compound & case & theory & remark & result \\
\hline
a stack of MoS2, WS2 and MoS2 (bottom to top) in AbA BcB AbA stacking & sites lettered from the bottom, anions in capitals, strained to a common lattice & rev-vdW-DF2 & not checked against measurements & energy of the valence band top measured from the vacuum level above -5.463 eV; conduction-band minimum (CBM) measured from the upper-surface vacuum level -4.420 eV \\
decomposition of surface-bound SiH₂Cl to surface-bound SiHCl and hydrogen adatom on Ru(0001) & - & harmonic transition-state theory on optB88-vdW//rev-vdW-DF2 & the same calculation in rev-vdW-DF2 missed its lab check on barriers & log10(k_1/s⁻¹), forward step, T = 200 °C 11.2; log10(k_1/s⁻¹), forward step, T = 300 °C 11.6; log10(k_1/s⁻¹), forward step, T = 400 °C 11.8; log10 of the reverse rate constant in s⁻¹ at 300 °C, per site at unit coverages 9.8 \\
beta-silicon nitride & Si–vacancy defect pair (Si(N)–V(N)), charge -1, spin 1/2, on the N site with 3 Si at a mean 1.74 Å and the N site with 3 Si at a mean 1.74 Å, about C1 symmetry, nucleus: N with 3 Si at 1.72 to 1.77 Å, 1.77 Å from the atom with the most spin & HSE06 hybrid DFT & this charge is never the stable one & principal component of A(¹⁴N) with the smallest absolute value 14.8 MHz; nitrogen-14 hyperfine interaction tensor eigenvalue with the middle absolute value 15.0 MHz; principal ¹⁴N hyperfine coupling constant of largest magnitude 24.6 MHz; core polarisation term of the ¹⁴N isotropic HFCC -2.87 MHz \\
amorphous SiO₂ film surface with an areal OH density of 4.1/nm² & bis(ethylcyclopentadienyl)ruthenium adsorbed on a full inhibitor layer of (3-aminopropyl)triethoxysilane (bound by APTES + H* → SiC7H18NO2* + C2H6O; 1.4 per nm²), less one molecule per cell,, 1.45 nm² supercell & transition-state theory on optB88-vdW//r2SCAN+rVV10 & not checked against measurements; one patch of a glass that a learned potential made; the slab has a lower form; with estimated vibrations & Arrhenius activation energy E_a,des for desorption of the intact molecule, T = 250 °C 1.38 eV; log10(k_des/s⁻¹) for molecular desorption at 150 °C 1.8; log10(k_des/s⁻¹) for molecular desorption at 250 °C 5.0; log10(k_des/s⁻¹) for molecular desorption at 350 °C 7.1 \\
a free-standing (101) film of 8 cation layers cut from polar orthorhombic (Pca21) ZrO2 & polar axis c, with 1 × (O replaced by 2 F) on each face per 37 Å² cell, faces named by its polarization as cut & r2SCAN+rVV10 & not checked against measurements; the film left that phase as it relaxed, and what it became depends on the search & layer-resolved ECoN, cation layer 1 from the positive (P+) polar surface 5.8; layer-resolved ECoN, cation layer 2 from the positive (P+) polar surface 6.4; layer-resolved ECoN, cation layer 3 from the positive (P+) polar surface 6.7; layer-resolved ECoN, cation layer 4 from the positive (P+) polar surface 6.7; layer-resolved ECoN, cation layer 5 from the positive (P+) polar surface 6.7; layer-resolved ECoN, cation layer 6 from the positive (P+) polar surface 6.7 \\
Ca-doped SrTiO₃ perovskite (4 Ca replacing Sr per 8 f.u.) & one quasi-random cell, (001) film clamped to the lattice of LaNiO3, space group Pm, pseudocubic axes a ≤ b & DFT-LDA & not checked against measurements; the perovskite cell's tilts and polarity may come from its cation order; for one orientation of the dopants & avg. ∠M–X–M (X = anion linking MX₆ octahedra) 159.5 °; largest departure of a unit-cell angle from 90° 0.1 ° \\
tetragonal (P42/nmc) ZrO₂ co-doped with 12.5 at.% Al and 6.25 at.% Mo (cation basis) & zero external stress, random alloy modelled by one Zr₂₆Al₄Mo₂O₆₄ SQS & r2SCAN meta-GGA & not checked against measurements; the tetragonal cell is distorted, and is tetragonal only on average & shortest edge length of the pseudo-cubic unit cell 5.045 Å; median of the three pseudocubic lattice parameters 5.066 Å; longest pseudocubic lattice parameter 5.250 Å \\
gas-phase dissociative ionization e⁻ + ZnMe(hmds) → Zn(hmds) + CH3⁺ + 2 e⁻ & hmds: bis(trimethylsilyl)amido & r2SCAN-D4//ωB97X-D3(BJ) & not checked against measurements & 0 K thermochemical threshold energy 13.22 eV \\